1. C$_7$H$_8$N$_4$Te in P2$_1$: MACE-MPA-0+D3(BJ) (machine-learned potential) formation enthalpy -0.07 eV/atom
2. Cu$_3$Ta in Fm$\bar{3}$m: RPA@r2SCAN formation enthalpy 0.14 eV/atom
3. AlFe$_3$Ge$_2$ in P6/mmm: DFT (PBEsol) formation enthalpy -0.23 eV/atom
4. TiV$_2$S$_4$Se$_2$ in P3m1: rev-vdW-DF2 formation enthalpy -0.98 eV/atom
5. Mo$_5$Ti$_3$ in Pbam: PET-MAD-S 1.6 (machine-learned potential) formation enthalpy -0.07 eV/atom
6. InSbSe$_2$ in C2/m: MS2 (remark: doubtful: it includes the strain energy of another functional's geometry) formation enthalpy -0.33 eV/atom
7. Au3BiSe4 in I-42m: PET-OMat-S (machine-learned potential) formation enthalpy -0.02 eV/atom
8. SnRu$_6$Cr in P4/mmm: rVV10 formation enthalpy 0.15 eV/atom
9. MoV$_2$O$_8$ in C2/m: DFT (r2SCAN) formation enthalpy -2.29 eV/atom
10. ordered BaCu$_2$In$_{1.5}$Ga$_{0.5}$ in P$\bar{4}$m2: DFT (PBEsol) formation enthalpy -0.18 eV/atom
11. AuO in P2$_1$/c: DFT (PBEsol) (remark: doubtful: two programs disagree under PBEsol) formation enthalpy -0.09 eV/atom
12. α-ThSi2-type LaSi$_2$: PET-OMat-S (machine-learned potential) formation enthalpy -0.66 eV/atom; vs measured: formation enthalpy -183 kJ/mol (298 K)
13. SnF$_3$Br in Pmmn: TM (remark: doubtful: it includes the strain energy of another functional's geometry) formation enthalpy -2.00 eV/atom
14. In2SnGeTe4 in P2/m: SOGGA formation enthalpy -0.21 eV/atom
15. Sb$_4$Te$_3$ in R$\bar{3}$m: DFT (r2SCAN) formation enthalpy -0.08 eV/atom
16. CuAuPd$_6$ in P4/mmm: hybrid DFT (HSE06) formation enthalpy -0.10 eV/atom
17. RuCo4NiAl2 in R-3m: PET-OMat-S (machine-learned potential) formation enthalpy -0.18 eV/atom
18. ordered Mg$_{0.5}$Zn$_{0.5}$S$_{0.5}$Se$_{0.5}$ in P6$_3$mc: DFT (PBEsol) formation enthalpy -1.03 eV/atom
19. NbTi$_3$Se$_8$ in P$\bar{6}$m2: MACE-MPA-0 (machine-learned potential) (remark: doubtful: it includes the strain energy of another functional's geometry) formation enthalpy -0.98 eV/atom
20. CsCl-type InLa in Pm$\bar{3}$m: PET-MAD-S 1.6 (machine-learned potential) formation enthalpy -0.60 eV/atom
21. ReTi$_8$ in I4/mmm: PET-OMat-S (machine-learned potential) formation enthalpy -0.05 eV/atom
22. InW$_3$O$_9$ in P6mm: optB88-vdW (remark: doubtful: it includes the strain energy of another functional's geometry) formation enthalpy -2.31 eV/atom
23. VPtSe3Te in C2/m: r2SCAN+rVV10 formation enthalpy -0.52 eV/atom
24. Sn$_2$PdLa in Cmcm: DFT (r2SCAN) formation enthalpy -0.85 eV/atom